With DFT (r2SCAN), we obtain for Zr3NiPdAuZn3 [P-6] a 400–700 nm absorption cross section per volume of a sphere in water in the small-particle limit of 14 μm²/μm³ and a 700–1350 nm absorption cross section per volume of a sphere in water in the small-particle limit of 4.8 μm²/μm³.